Simulation summary

Calculations on PtNiAl3 (space group P3m1, trigonal) (at 16 GPa) with DFT (r2SCAN) yield a volumetric strain of -8.246 %.
With DFT (PBEsol), we obtain for GdYN2 (space group P-6m2) (at 5 GPa) a volumetric strain of -3.415 %.
Calculations on Li2Be2CTe (space group P4mm, tetragonal) (at 5 GPa) with DFT (PBE) yield a volumetric strain of -7.870 %.
Calculations on trigonal LiNbO3 (at 3 GPa) with DFT (PBEsol) yield a volumetric strain of -2.439 %.
Calculations on Au9Ag2CuIn3 (space group P3m1, trigonal) (at 6 GPa) with DFT (PBE) yield a volumetric strain of -5.534 %.
Calculations on CdSn2CuO4 (space group P4mm, tetragonal) (at 2 GPa) with rev-vdW-DF2 yield a volumetric strain of -5.496 %.
With DFT (r2SCAN), we obtain for Hf2N (space group P42/mnm, tetragonal) (at 8 GPa) a volumetric strain of -3.495 %.
Calculations on Ta5NbC6 (space group P-6) (at 6 GPa) with DFT (PBE) yield a volumetric strain of -2.307 %.
With DFT (PBE), we obtain for Y3Pd4 (space group R-3, rhombohedral) (at 1 GPa) a volumetric strain of -1.055 %.
Calculations on SrCdF4 (space group R-3m, rhombohedral) (at 8 GPa) with DFT (PBEsol) yield a volumetric strain of -7.190 %.
With DFT (PBEsol), we obtain for MgCd2Mn3Te6 (space group P4/mmm) (at 2 GPa) a volumetric strain of -3.479 %.
Calculations on Fe6CuSn4 (space group R-3m, rhombohedral) (at 20 GPa) with DFT (PBEsol) yield a volumetric strain of -10.90 %.
With DFT (r2SCAN), we obtain for GeSb2Se4 (space group I-4m2, tetragonal) (at 1 GPa) a volumetric strain of -1.684 %.
Calculations on Mn2PCl (space group R-3m, rhombohedral) (at 4.5 GPa) with DFT (PBE) yield a volumetric strain of -6.961 %.
With DFT (PBE), we obtain for SrSc2SnO6 (space group R32, rhombohedral) (at 12 GPa) a volumetric strain of -8.331 %.
Calculations on SnCdO2 (space group P4mm, tetragonal) (at 3 GPa) with PBE+D3(BJ) yield a volumetric strain of -7.882 %.